DFT results

[HSE06+D3(BJ)//r2SCAN+rVV10] a 6-atom Au cluster on bare rutile TiO2(110), unreacted with the surface (remark: the same calculation in r2SCAN+rVV10 missed its lab check; depends on the slab's thickness): E(heaped or upright) − E(flat-lying) = -0.13 eV
[r2SCAN+rVV10] clean TiC(100) surface with an adsorbed Sb_4 cluster, no reaction with the surface (remark: this method missed its lab check): E(heaped or upright) − E(flat-lying) = 1.38 eV
[r2SCAN+rVV10] cluster of 5 tin atoms on a silanized, (101)-oriented α-cristobalite SiO2 substrate with 2.4 trimethylsilyloxy and 2.4 OH groups per square nanometre, no reaction with the surface (remark: this method missed its lab check; may include a change of the surface itself; the flat form isn't level): E(heaped or upright) − E(flat-lying) = -0.66 eV
[GGA-PBEsol] a 6-atom Mn cluster on bare GaAs(110), unreacted with the surface (remark: the same calculation in r2SCAN+rVV10 missed its lab check; a larger cell may hold a lower, longer shape; rests on an intact structure that is metastable against reacting with the surface; its magnetic state differs between methods; the flat form isn't level): E(heaped or upright) − E(flat-lying) = 0.23 eV
[r2SCAN+rVV10] supported Nb_5 on the bare CoSi2(111) surface terminated by the Si-Co-Si trilayer, no reaction with the surface (remark: this method missed its lab check; a larger cell may hold a lower, longer shape; rests on an intact structure that is metastable against reacting with the surface; the flat form isn't level): E(heaped or upright) − E(flat-lying) = 0.05 eV
[r2SCAN+rVV10] clean GaN(10-10) surface with an adsorbed Bi_4 cluster, no reaction with the surface (remark: this method missed its lab check): E(heaped or upright) − E(flat-lying) = 0.97 eV
[RPBE] 4-atom Mg cluster on bare C54-TiSi2(001), no reaction with the surface (remark: the same calculation in r2SCAN+rVV10 missed its lab check; rests on an intact structure that is metastable against reacting with the surface; the thin slab distorts; the surface is metastable, as it has a lower form): E(heaped or upright) − E(flat-lying) = 0.73 eV
[HSE06+D3(BJ)//r2SCAN+rVV10] Mg_2 cluster on uncovered β-Si3N4(0001), no reaction with the surface (remark: the same calculation in r2SCAN+rVV10 missed its lab check; the surface is metastable, as it has a lower form): E(heaped or upright) − E(flat-lying) = 3.31 eV